DFT results

Calculations on RuMo [Pm-3m, No. 221] with rSCAN (remark: doubtful) yield a net spin moment of 0.72 Bohr magnetons per atom.
Calculations on Si3Ge3N8 [C2, No. 5] with AM05 yield a m_e* of 0.39 m_0.
Calculations on PdPtGeSi [P21, No. 4] with PET-OMat-S (machine-learned potential) yield a bulk elastic modulus of 95 GPa.
Calculations on Mo2TaNb [Fm-3m, No. 225] ((001) in-plane biaxial strain of -3%, no out-of-plane cell relaxation) with GGA-PBEsol yield an electronic DOS in a window of about ±0.2 eV centered on the Fermi energy of 0.547 states/eV per atom, a total energy per atom referenced to zero strain of 57.39 meV/atom and a mean in-plane stress σ_∥ (positive = tensile) of -19.57 GPa.
With GGA-PBE, we obtain for SnZrSr2O6 [P4/mbm, No. 127] (remark: doubtful) a directional harmonic mean hole mass ⟨1/m_h*⟩⁻¹ of 2.312 m_0.
With GGA-PBEsol, we obtain for Nb2AsP [Imm2, No. 44] (biaxially strained by -2.25% in the (001) plane) a cell volume per atom of 16.0 Å3/atom.
With GGA-PBEsol, we obtain for MoW2O9 [Cmmm, No. 65] (remark: doubtful: the gap is so narrow that the bands may be inverted) a m_e* of 0.22 m_0.
With GW (G0W0@PBE), we obtain for Au3AgO2 [R-3m, No. 166] a calculated band-gap energy of 1.57 eV.